Q: What does r2SCAN+rVV10 give for MnAlO3 (space group R-3) (remark: not the ground state)?
A: The formation energy is -2.65 eV per atom.